Calculations on Cu2CdSiSeTe3 (space group No. 8) ([100] axis strained by -3%, remaining dimensions unchanged) with DFT-HSE06 yield a minimum optical phonon frequency ω_min at the Γ point (imaginary modes negative) of 42.96 1/cm.

With MACE-MPA-0 (machine-learned potential), we obtain for MgYIr2Ga2 (space group No. 164) an elastic stiffness c44 of 38.55 GPa, a polycrystalline Poisson's ratio ν (Hill average) of 0.323, an isotropic aggregate V_P of 3.878 km s⁻¹, a speed of sound (shear waves, polycrystal) of 1.984 km s⁻¹ and a Debye temperature (elastic) of 252.7 K.

Calculations on MnCo2Al (space group No. 225) (ε_biax = -0.8% in the (001) plane) with DFT-r2SCAN (remark: without LO-TO splitting) yield a highest Γ-point phonon frequency of 362 1/cm.

With DFT-r2SCAN, we obtain for Ba2H3I (space group No. 164) a calculated minimum direct band gap of 3.128 eV.

With DFT-r2SCAN, we obtain for CsZnInBr2Cl4 (space group No. 5) (remark: doubtful) a hole effective mass (harmonic mean over directions) of 2.703 m₀.

Calculations on Ag2H6P2IBr (space group No. 6) with DFT-r2SCAN yield a volume per atom of 19 Å³ per atom.

Calculations on lead dioxide (space group No. 12) (+2% [010] uniaxial strain) with r2SCAN-L yield a DOS near E_F (about ±0.2 eV) of 0.177 states/eV per atom.

With DFT-r2SCAN, we obtain for Ga2AlSb3 (space group No. 20) (remark: without LO-TO splitting) a highest Γ-point phonon frequency of 318 1/cm.

With DFT-PBEsol, we obtain for HfTiPd2Cu2Al2 (space group P-4m2) a DOS near E_F (about ±0.2 eV) of 0.459 states/eV per atom, a VRH shear modulus G of 43.87 GPa, a VRH Young's modulus of 120.6 GPa, an elastic stiffness c11 of 244.0 GPa, an elastic stiffness c12 of 87.49 GPa and an elastic stiffness c13 of 149.8 GPa.

With DFT-r2SCAN, we obtain for IrAgCu3 (space group No. 8) (ε_biax = +3.6% in the (001) plane, all other strains zero) a minimum optical phonon frequency ω_min at the Γ point (imaginary modes negative) of 46.16 1/cm.

With vdW-DF-cx, we obtain for TaHfS3Se (space group P3m1) (on the lattice of VHfS3Se) a DOS near E_F (about ±0.2 eV) of 0.388 states/eV per atom.

With DFT (LDA), we obtain for Mo2IrRh (space group No. 65) a DOS near E_F (about ±0.2 eV) of 0.541 states/eV per atom and a Fermi velocity averaged over the Fermi surface of 6.433 10⁵ m/s.